With r2SCAN+D3(BJ), we obtain for AlSiS (space group R-3m) (at 4 GPa) a volume change of -6.870 %.
Calculations on GaNi2Y2 (space group Immm) (+1.5% isotropic strain within the (001) plane) with DFT (r2SCAN) yield a calculated band-gap energy of 0.00 eV.
Calculations on PdSrH6 (space group R-3m) (uniaxially strained by -1.5% along [0001]) with hybrid DFT (HSE06) yield a calculated lowest direct band-gap energy E_dir of 3.469 eV.
With AFQMC, we obtain for SiN (space group Pnnm) a cohesive energy of 5.780 eV/atom.